* tetragonal Ba3Y2O6 (No. 139), (101) facet, 12.8 Å film: r2SCAN meta-GGA theoretical band gap 3.20 eV
* rhombohedral HgZn4STe4 (No. 160), (11-20) facet, 8.5 Å film: DFT (PBEsol) electron affinity 3.80 eV
* WSTe, 2D sheet: optPBE-vdW ionization energy 5.18 eV
* tetragonal FeCo4 (No. 87), (110) facet, 4.4 Å film: r2SCAN meta-GGA density of states within about 0.2 eV of the Fermi level 0.781 states/eV per atom, spin polarisation near the Fermi level -54.60 %, largest spin moment on one atom 2.872 μB